N2OTaY (P4mm, no. 99), at 5 GPa / HSE06 / mean electron mass 0.24 m_e